Simulation summary

Task: estimate the RPBE result for a Fe4MnSiB2(102) slab [I4/mcm] (slab: large).
Answer: DFT (RPBE) adsorption energy for O* -0.845 eV

Task: estimate the RPBE result for a NiY3(010) slab [Pnma].
Answer: DFT (RPBE) adsorption energy for O* -3.30 eV

Task: estimate the RPBE result for a CuMgAs(410) slab [Pnma].
Answer: DFT (RPBE) adsorption energy for O* 0.196 eV, E_ads of OOH (RPBE) 3.17 eV and DFT-RPBE adsorption energy of atomic oxygen minus that of OOH -2.97 eV

Task: estimate the RPBE result for Ir3Lu2Si5 [Ibam].
Answer: DFT (RPBE) adsorption energy for O* -1.444 eV